First-principles data

Within PW6B95-D3(BJ)//ωB97X-D3(BJ), the homogeneous gas-phase protolytic reaction between SiH3N(CH3)2 and (CH3)3CNH2 producing SiH3NHC(CH3)3 and HN(CH3)2 is found to have a ΔrH(298 K) of 0.3 kJ/mol.